compound	space group	system	theory	remark	result
bare Si₀.₅Ge₀.₅(100) in the p(2×2) buckled-dimer reconstruction	-	C atom (bonded to 2 C and O) of intact adsorbed acetylacetone (enol), 0.82 nm⁻² coverage	PBEsol ΔSCF on r2SCAN+rVV10 geometries	not checked against measurements; one random arrangement of the alloy; less sure, as electrons probably drifted into a level that the hole pulls down	core-level C 1s binding-energy shift (relative to C bonded to O and 2 C in gaseous Hacac, 1.31, 1.38 and 1.49 Å from its heavy neighbours) -2.00 eV
OH-terminated amorphous SiO₂ (4.1 OH/nm²)	-	reaction O-H* + O-GeI3* → (O)2GeI2* + HI (later ligand exchange; following O-H* + GeI4 → O-GeI3* + HI; the grafted Ge is bonded to one O of the surface), 1.45 nm² surface cell	ωB97M-V//r2SCAN+rVV10 with a CCSD(T) cluster correction	r2SCAN+rVV10 missed its lab check on barriers; one patch of a glass that a learned potential made	activation barrier 1.59 eV; reverse barrier (from the adsorbed products) 0.96 eV
clean β-Ga₂O₃(010) slab	-	band of the antisymmetric C-H stretch of CH3 bonded to N (mixed with the C-H stretch of CH3 bonded to Si; the lower in wavenumber of 2 such; 2 modes per cell) at the reacting site after the step SiMe3(NMe2) → SiMe3* + NMe2*, cell area 1.4 nm²	r2SCAN+rVV10	the product may have lower forms	mean length of the stretching bonds 1.094 Å; Cartesian force constant between the bond's two atoms (along the bond) 29.2 eV/Å²
bilayer of GaSe-type GaInTe2 (Te-Ga-In-Te from the bottom) in AbbA CbbC stacking	-	registry given bottom first, anions in caps	rev-vdW-DF2	not checked against measurements; sensitive to the choice of valence shells	energy relative to AbbA BaaB stacking -7.81 meV per unit cell; interlayer spacing between the facing atomic planes 3.240 Å
atomic Ir adsorbed on Ir(211) precovered with 3.7 O per nm²	-	1.09 nm² cell	rev-vdW-DF2	this method missed its lab check on clean surfaces	formation energy (against Ir(s)) 0.72 eV; change in adsorption energy from the clean surface (positive if weaker) 0.20 eV
zinc-blende indium phosphide	#216	P vacancy paired with C replacing P, charge 0, C1 symmetry, local vibrational mode: the highest of 3, mainly a stretch of In-C	HSE06 at r2SCAN's lattice	-	harmonic wavenumber (64-site cell, one k-point) 582 cm-1
MgZnO₂ (Pmc21) with Zr replacing 12.5% of the Zn atoms, i.e. 2.6×10²¹ Zr atoms per cm³	-	chemically ordered alloy, periodic neutral impurities, r2SCAN lattice of the undoped host, spin-orbit coupling neglected	HSE06 on r2SCAN geometries	not checked against measurements; the host is distorted throughout the cell; the valence band edge is ill-defined	mean energy of the Zr d level in the conduction band (above the valence band edge) 6.83 eV; bottom of the Zr d level in the conduction band (above the valence band edge) 6.00 eV; top of the Zr d level in the conduction band (above the valence band edge) 7.67 eV; filling of the Zr d level in the conduction band 0.0 %; share on Zr of the Zr d level in the conduction band 57 %
the gas-phase dissociative ionization e⁻ + Ge(hmds)(OH) → Ge(hmds) + OH⁺ + 2 e⁻	-	hmds: bis(trimethylsilyl)amido	r2SCAN-D4//ωB97X-D3(BJ)	not checked against measurements	thermochemical threshold energy at 0 K 17.27 eV
silicon-I	-	Ga substitutional paired with an Au substitutional, charge +1, spin 1/2, about Cs symmetry, nucleus: Si with 3 Si at 2.33 to 2.37 Å and 1 Au at 2.44 Å, 4.09 Å from the atom with the most spin, mean of 2 alike	r2SCAN on HSE06 geometries	rough, as it's sensitive to the k-mesh; the isotropic part lacks core polarization	isotropic ²⁹Si hyperfine coupling a -19.8 MHz; axial ²⁹Si hyperfine coupling b (A∥ = a + 2b) -8.74 MHz
W on Ga's site near the interface of amorphous Al2O3 on β-Ga2O3(-201)	-	7.0 Å into β-Ga₂O₃ from interface 1	TASK	one site in one model	transition level above valence band of β-Ga2O3 (+3/+2) 1.35 eV; transition level above valence band of β-Ga2O3 (+2/+1) 2.35 eV; transition level above valence band of β-Ga2O3 (+1/0) 3.35 eV
metathesis reaction VOCl₃ + SiH₂I₂ → VOCl₂I + SiH₂ClI in the gas phase	-	-	transition-state theory with Eckart tunneling on PBE0-D3(BJ)//ωB97X-D3(BJ)	not checked against measurements	log10 of the rate constant in cm³ molecule⁻¹ s⁻¹ (100 °C, high-pressure limit) -27.7; log10 of the rate constant in cm³ molecule⁻¹ s⁻¹ (200 °C, high-pressure limit) -25.1; log10 of the rate constant in cm³ molecule⁻¹ s⁻¹ (300 °C, high-pressure limit) -23.4; log10 of the rate constant in cm³ molecule⁻¹ s⁻¹ (400 °C, high-pressure limit) -22.2
a-InGaO (In:Ga = 1:5)	-	Ga atom (bonded to 5 O; 3.65 Å from the defect) at an O vacancy (charge 0; the missing O was bonded to 1 In and 2 Ga; nearest metals In at 1.4 Å, Ga at 1.5 Å, Ga at 2.5 Å, In at 3.4 Å and Ga at 3.6 Å)	r2SCAN	such values missed their lab check; a learned potential made the glass; the sign means little, as η is near 1	quadrupole coupling C_Q of ⁷¹Ga -21.1 MHz; field-gradient asymmetry η 0.91
product complex of the gas-phase ligand exchange Sb(N(CH3)2)3 + SiH2Cl2 → Sb(N(CH3)2)2Cl + SiH2ClN(CH3)2	-	2S+1 = 1	PBE0-D3(BJ)//ωB97X-D3(BJ)	not checked against measurements	enthalpy at 298 K relative to the separated reactants -88.3 kJ/mol
gaseous Ir(acac)(cod)	-	name: (acetylacetonato)(1,5-cyclooctadiene)iridium	binary-encounter-Bethe (BEB) theory on G0W0 levels//ωB97X-D3(BJ)	not checked against measurements	total electron-impact ionization cross section at 8 eV 0.298 Å²; total electron-impact ionization cross section at 10 eV 1.95 Å²; total electron-impact ionization cross section at 12 eV 4.41 Å²; total electron-impact ionization cross section at 15 eV 9.60 Å²; total electron-impact ionization cross section at 20 eV 19.6 Å²; total electron-impact ionization cross section at 30 eV 33.8 Å²
bixbyite In2O3	Ia-3	vacancy of In next to interstitial F, on the In site with 6 O neighbours at a mean 2.19 Å, net spin 2 μB at charge 0 and 1 μB at charge -1	r2SCAN	the same atoms are lower as another defect; one charge is never the lowest (negative U); such barriers missed their lab check, and real ones can be far lower	classical capture barrier from the configuration-coordinate curves (electron capture at charge 0) 0.18 eV
4H-SiC	P63mc	vanadium (V, which isn't a vacancy) on Si's site next to a vacancy of Si, 4H polytype, charge -1, spin 1, on the hexagonal site of Si and the quasi-cubic site of Si, about Cs symmetry, nucleus: C with 1 V at 1.77 Å and 2 Si at 1.84 Å, 3.41 Å from the atom with the most spin	HSE06	-	principal ¹³C hyperfine value (smallest in size) 1.92 MHz; principal ¹³C hyperfine value (middle in size) 2.49 MHz; principal ¹³C hyperfine value (largest in size) 14.1 MHz; core-polarization part of the isotropic ¹³C hyperfine coupling -4.82 MHz
α-gallium nitride	-	Nb replacing Ga, charge 0, spin 1, about C3v symmetry, nucleus: Ga with 4 N at 1.94 to 1.97 Å, 3.09 Å from the atom with the most spin, mean of 3 alike	DD-PBE0 on HSE06 geometries	the isotropic part lacks core polarization	isotropic ⁶⁹Ga hyperfine coupling a 60.4 MHz; axial ⁶⁹Ga hyperfine coupling b (A∥ = a + 2b) 1.54 MHz
a shorted capacitor of wurtzite Al0.67Sc0.33N (0001) between Mo(110) electrodes	-	8 cation planes thick, ordered alloy with zigzag chains of the rarer cation, bcc Mo strained to fit the film, abrupt single-domain model, with 1/3 N removed and 1/3 O added for each outermost cation at its top interface	LDA on r2SCAN+rVV10 geometries	not checked against measurements	difference between the polarities in the two interfaces' mean electron barrier (polarized up minus down) -0.28 eV; energy difference between the polarities (polarized up minus down) -0.31 J/m²
hexagonal wurtzite CdS (P6₃mc) containing 2.8×10²⁰ I per cm³ on S sites, 1.39% of them	-	without spin-orbit coupling, r2SCAN+rVV10 cell size and shape kept as before doping, periodically spaced neutral dopants	TASK on r2SCAN geometries	the same calculation in HSE06 missed its lab check	optical effective mass along c (undoped host with as many electrons in rigid bands) 0.306 m_e; optical effective mass perpendicular to c (undoped host with as many electrons in rigid bands) 0.346 m_e
near-interfacial germanium vacancy in a SiO₂/Si₀.₇₅Ge₀.₂₅ heterostructure ((001) orientation, Si₀.₇₅Ge₀.₂₅ strained to match Si)	-	2.1 angstroms inside the Si₀.₇₅Ge₀.₂₅ from interface 1, at a site with 1 Ge and 3 Si bonds	HSE06	one site in one model; shallow levels aren't counted; the defect moves or rebonds away from this site; includes a wider rearrangement of the stack; its rebonding leaves an atom further out short of a bond	stable charge with the Fermi level at the CBM of Si0.75Ge0.25 -1 e
aminated monoclinic HfO2(001), with 3.8 bridging NH2 and 3.8 bridging OH per nm²	-	O atom (in CHO2; bonded to C, and to 2 Hf of the surface) of reacted HCOOH (split into CHO2 (on Hf) and H (on N)), coverage 0.95 per nm²	r2SCAN ΔSCF on r2SCAN+rVV10 geometries	not checked against measurements; the surface is metastable, as it has a lower form; other products may be lower	core-level O 1s binding-energy shift (relative to O bonded to C in gaseous HCOOH) -1.72 eV; initial-state part of the O 1s shift (relative to O bonded to C in gaseous HCOOH) 0.49 eV; final-state (screening) part of the O 1s shift (relative to O bonded to C in gaseous HCOOH) -2.21 eV
thermal ALD of Ti5Si3 on Si/Ti-terminated Ti5Si3(0001) from TiCpCl3, then SiH4, then H2	-	doses: 10 Pa for 2 s then 100 Pa for 10 s then 100 Pa for 10 s, with 5 s purges	a mean-field microkinetic model on RPBE//rev-vdW-DF2 (worse than guessing on published processes)	this model missed its lab check; the model has no sink for the precursor's carbon, so any that stays limits growth; no growth of Ti5Si3; that may be false, as this functional puts deposition too far uphill; the amount may depend on the film's assumed reach; not yet steady	net Si growth per cycle (200 °C) 0.057 atoms/nm²; net Ti growth per cycle (200 °C) 0.032 atoms/nm²
a shorted capacitor of polar (Pca21) Hf0.5Zr0.5O2 (001) between Ta-ended TaN(111) electrodes	-	8 cation planes thick, ordered alloy, rock-salt TaN strained to fit the film, abrupt single-domain model, polarization counted from cubic fluorite, with 1/2 O removed and 1/2 F added for each outermost cation at its top interface, polarized toward the top interface	PBEsol with a finer k-mesh on r2SCAN+rVV10 geometries	not checked against measurements; an electrode reconstructed; an electrode reconstructed in the reference capacitor; includes any change in the interface's reconstruction	energy change from the stoichiometric interface (relative to O2 and F2 at 0 K, uncorrected) 0.32 eV per O replaced
hydroxylated m-ZrO₂(001) with 7.5 bridging OH per nm²	-	reaction O-H* + Ti(NMe2)4 → O-Ti(NMe2)3* + HNMe2 (first ligand exchange), 1.07 nm² supercell	rev-vdW-DF2//r2SCAN+rVV10	not checked against measurements; crowded by its periodic images	adsorption energy before reaction (negative if bound) -1.19 eV
molybdenum disilicide	#139	decohesion at a (001) layer of tantalum atoms substituting for molybdenum, C11b, Ta areal density 2.44 atoms/nm², i.e. 1 per 4 primitive cells of the cleavage plane, no net charge, cleavage between layers separated by 1.33 Å, symmetric Si termination	r2SCAN	-	rigid separation energy (at a rigid opening of 2.2 Å) 4.655 J/m²; rigid separation energy (rigidly separated, far apart) 5.014 J/m²
hydroxylated α-Al2O3(1-102), with 4.1 terminal OH and 4.1 bridging OH per nm², after adsorbing 3.3 HF per nm²	-	1.22 nm² surface cell	r2SCAN+rVV10	from a provisional projection; the starting surface has a lower form	mean F-Al ICOHP (added F bonded to 1 Al) -6.30 eV; mean F-Al bond order ICOBI (added F bonded to 1 Al) 0.45
H at an interstitial site in amorphous In-Ga-Zn oxide (In:Ga:Zn = 2:1:1 at. ratio)	-	structure 3, 171 atoms per cell, EF = EC, μ = ½E(H₂)	HISS	a learned potential made the glass; the activation energy is too high, to judge by measurements	lowest formation energy plus long-range migration barrier (charge +1) 0.51 eV
diffusion of the interstitial N along the coincidence interface of C54 TiSi2(001) with bcc Ta(110)	-	matched at 6:15 surface cells, rotated by 10.7°, Ta strained by 1.6% and 0.2%, with a the shortest axis and c the longest	PBEsol	the same calculation in r2SCAN missed its lab check; an idealized interface; the defect probably lies lower away from the interface	segregation energy from the same defect in bulk TiSi2 (negative if bound) -3.29 eV
β-Si3N4(0001) with 6.0 NH2 and 6.0 NH per nm²	-	etch step (*N)SiF3 + CHF3(g) → *N(CHF2) + SiF4(g) (CHF3 breaking the last Si-N back bond; once the site has reacted with 2 HF), 1.50 nm² cell	HSE06-D3(BJ)//r2SCAN+rVV10	not checked against measurements; a better way to the gas may need less	desorption energy of the gaseous product 0.36 eV
molybdenum-doped In₂O₃ (Ia-3) containing 9.5×10²⁰ cm⁻³ of substitutional Mo_In (3.12% of that sublattice)	-	periodic neutral impurity centers of point group -3, first coordination shell of 6 O, pristine r2SCAN lattice vectors, non-SOC calculation	HSE06 on r2SCAN geometries	not checked against measurements; another form is close in energy, and other methods may prefer it	share of the conduction band edge on Mo 7.0 %; spin splitting of the conduction band edge (minority minus majority) -0.031 eV
YAG (YAG)	-	Au replacing Al, at the 24d position, 4 × O at ⟨d⟩ = 1.77 Å	DD-RSH-CAM	this charge state isn't settled	distance from the Au atom to its nearest neighbour, O (charge +4) 1.91 Å; displacement of the Au atom from the lattice site (charge +4) 1.14 Å; distance from the Au atom to its nearest neighbour, O (charge +1) 1.89 Å; displacement of the Au atom from the lattice site (charge +1) 0.79 Å; distance from the Au atom to its nearest neighbour, O (charge 0) 1.89 Å; displacement of the Au atom from the lattice site (charge 0) 0.77 Å
galena (lead sulfide)	-	K replacing Pb	DD-RSH-CAM	this method missed its lab check	highest stable charge 0.00 e; lowest stable charge -1 e